Calculated properties

rev-vdW-DF2//r²SCAN+rVV10 predicts that ZrCp(NMe2)3 adsorbed on 4H-SiC(0001), with one OH on each top Si atom (coverage 1.02 per nm², intact) (remark: not checked against measurements; an idealized termination) has an adsorption energy, defined as E(adsorbate/surface) − E(surface) − E(free adsorbate) of -0.67 eV. rev-vdW-DF2//r²SCAN+rVV10 predicts that CH4 on a Si(100)-(2×1) slab whose dimer atoms each carry one H (undissociated, 0.85 molecules/nm²) (remark: not checked against measurements) has an adsorption energy, defined as E(adsorbate/surface) − E(surface) − E(free adsorbate) of -0.12 eV. r²SCAN+rVV10 gives imidazole adsorbed on bare β-Mo2N(001) (undissociated, 0.69 molecules/nm²) (remark: this method missed its lab check; the surface is metastable, as it has a lower form) an adsorption energy, defined as E(adsorbate/surface) − E(surface) − E(free adsorbate) of -2.27 eV. rev-vdW-DF2//r²SCAN+rVV10 predicts that Mo(CO)6 on hydroxyl-covered wurtzite ZnO (10-10) with μ1-OH, bridging OH and H2O densities of 3.0, 3.0 and 3.0 nm⁻², respectively (undissociated, 0.75 molecules/nm²) (remark: not checked against measurements) has an adsorption energy, defined as E(adsorbate/surface) − E(surface) − E(free adsorbate) of -0.38 eV. RPBE-D3//r²SCAN+rVV10 gives acetylacetone (enol) adsorbed on hydroxylated β-Ga2O3(010), with 5.8 terminal OH and 5.8 bridging OH per nm² (undissociated, 0.73 molecules/nm²) (remark: not checked against measurements; at best metastable, as a reacted form is lower in r2SCAN+rVV10) an adsorption energy, defined as E(adsorbate/surface) − E(surface) − E(free adsorbate) of -0.83 eV. r²SCAN+rVV10 gives AlH3(NMe3) adsorbed on bare Cu(111) (undissociated, 1.14 molecules/nm²) (remark: this method missed its lab check; at best metastable, as a reacted form is lower in r2SCAN+rVV10) an adsorption energy, defined as E(adsorbate/surface) − E(surface) − E(free adsorbate) of -1.93 eV. rev-vdW-DF2//r²SCAN+rVV10 predicts that SiCl4 adsorbed on bare β-Si3N4(10-10) (coverage 0.76 per nm², intact) (remark: not checked against measurements; at best metastable, as a reacted form is lower in r2SCAN+rVV10) has an adsorption energy, defined as E(adsorbate/surface) − E(surface) − E(free adsorbate) of -0.75 eV. rev-vdW-DF2 predicts that SiMe3F adsorbed on bare Ir(111) (undissociated, 0.98 molecules/nm²) (remark: the same calculation in r2SCAN+rVV10 missed its lab check) has an adsorption energy, defined as E(adsorbate/surface) − E(surface) − E(free adsorbate) of -0.40 eV. rev-vdW-DF2//r²SCAN+rVV10 gives SiMe4 adsorbed on fluorinated monoclinic HfO2(001), with 7.6 bridging F per nm² (undissociated, 0.95 molecules/nm²) (remark: not checked against measurements; one of several forms of this termination; the surface is metastable, as it has a lower form) an adsorption energy, defined as E(adsorbate/surface) − E(surface) − E(free adsorbate) of -0.47 eV. RPBE-D3//r²SCAN+rVV10 gives HBr adsorbed on monolayer WS2 (freestanding) (undissociated, 0.72 molecules/nm²) (remark: not checked against measurements) an adsorption energy, defined as E(adsorbate/surface) − E(surface) − E(free adsorbate) of -0.22 eV. ωB97M-V//r²SCAN+rVV10 gives SiMe4 adsorbed on amorphous SiO2 with 4.1 OH per nm² (undissociated, 0.69 molecules/nm²) (remark: the same calculation in r2SCAN+rVV10 missed its lab check; one small patch, and a learned potential made the glass; the surface is metastable, as it has a lower form) an adsorption energy, defined as E(adsorbate/surface) − E(surface) − E(free adsorbate) of -0.66 eV. rev-vdW-DF2 predicts that N2O adsorbed on bare θ-TaN(0001), ending in Ta (coverage 1.12 per nm², intact) (remark: the same calculation in r2SCAN+rVV10 missed its lab check; the surface is metastable, as it has a lower form; at best metastable, as a reacted form is lower in r2SCAN+rVV10) has an adsorption energy, defined as E(adsorbate/surface) − E(surface) − E(free adsorbate) of -3.43 eV. r²SCAN+rVV10//rev-vdW-DF2 predicts that SiH3OCH3/NbSi2(10-12) (Si-terminated) (remark: the same calculation in rev-vdW-DF2 missed its lab check; some starts fell apart, so it may be short-lived) has an energy of adsorption (negative = exothermic) of -1.27 eV and a ΔE_form (ref. CH4(g), H2O(g), SiH4(g), H2(g)) of -0.71 eV. rev-vdW-DF2//r²SCAN+rVV10 gives SiMe3Cl adsorbed on hydroxylated monoclinic ZrO2(-111), with 4.5 bridging OH per nm² (undissociated, 0.75 molecules/nm²) (remark: not checked against measurements; at best metastable, as a reacted form is lower in r2SCAN+rVV10) an adsorption energy, defined as E(adsorbate/surface) − E(surface) − E(free adsorbate) of -0.56 eV. r²SCAN+rVV10//rev-vdW-DF2 predicts that Al(acac)(CH3)2 adsorbed on Al-terminated θ-CuAl2(001) (acac: acetylacetonate) (remark: the same calculation in rev-vdW-DF2 missed its lab check) has an energy of adsorption (negative = exothermic) of -1.99 eV and a formation energy ΔEf with respect to solid aluminum and gaseous CH4, H2O and H2 of 3.38 eV. rev-vdW-DF2 predicts that TiF4 on an initially clean (111) surface of CoSi2, topmost layers Si-Co-Si (undissociated, 0.91 molecules/nm²) (remark: not checked against measurements) has an adsorption energy, defined as E(adsorbate/surface) − E(surface) − E(free adsorbate) of -0.62 eV. rev-vdW-DF2 predicts that RuCp2 adsorbed on bare NiAl(110) (undissociated, 1.08 molecules/nm²) (remark: the same calculation in r2SCAN+rVV10 missed its lab check) has an adsorption energy, defined as E(adsorbate/surface) − E(surface) − E(free adsorbate) of -0.56 eV. RPBE//rev-vdW-DF2 gives adsorbed CH3 on Mo(111) (remark: the same calculation in rev-vdW-DF2 missed its lab check) an energy of adsorption (negative = exothermic) of -1.88 eV and a formation energy ΔEf with respect to gaseous CH4 and H2 of 0.49 eV. RPBE-D3//r²SCAN+rVV10 gives hexafluoroacetylacetone (enol) adsorbed on hydroxylated anatase TiO2(001), with 4.7 terminal OH per nm² (coverage 0.78 per nm², intact) (remark: not checked against measurements; the real surface's reconstruction is left out) an adsorption energy, defined as E(adsorbate/surface) − E(surface) − E(free adsorbate) of -0.69 eV. RPA+rSE@PBEsol//r²SCAN+rVV10 predicts that DMAC (AlMe2Cl) on bare GaN(10-10) (undissociated, 1.01 molecules/nm²) (remark: not checked against measurements; counts from the monomer, though the vapour can be largely dimers; at best metastable, as a reacted form is lower in r2SCAN+rVV10) has an adsorption energy, defined as E(adsorbate/surface) − E(surface) − E(free adsorbate) of -2.79 eV. rev-vdW-DF2//r²SCAN+rVV10 predicts that SiF4 on the unhydroxylated, clean rutile SnO2(110) slab (undissociated, 0.78 molecules/nm²) (remark: not checked against measurements; depends on the slab's thickness; at best metastable, as a reacted form is lower in r2SCAN+rVV10) has an adsorption energy, defined as E(adsorbate/surface) − E(surface) − E(free adsorbate) of -0.60 eV. ωB97M-V//r²SCAN+rVV10 gives Ti(OiPr)4 adsorbed on Ge(100)-(2×1), with one H on each dimer atom (undissociated, 0.39 molecules/nm²) (remark: not checked against measurements) an adsorption energy, defined as E(adsorbate/surface) − E(surface) − E(free adsorbate) of -0.89 eV. RPA+rSE@PBEsol//r²SCAN+rVV10 predicts that the HCl adsorption complex on Si0.5Ge0.5(100)-(2x1) at an chlorine coverage of one atom per dimer atom (undissociated, 0.82 molecules/nm²) (remark: not checked against measurements; one random arrangement of the alloy) has an adsorption energy, defined as E(adsorbate/surface) − E(surface) − E(free adsorbate) of -0.16 eV. HSE06-D3//r²SCAN+rVV10 gives Ta(NMe2)5 adsorbed on amorphous InGaZnO4 with 6.9 OH per nm² (undissociated, 0.86 molecules/nm²) (remark: not checked against measurements; one small patch, and a learned potential made the glass; the surface is metastable, as it has a lower form; at best metastable, as a reacted form is lower in r2SCAN+rVV10) an adsorption energy, defined as E(adsorbate/surface) − E(surface) − E(free adsorbate) of -1.85 eV.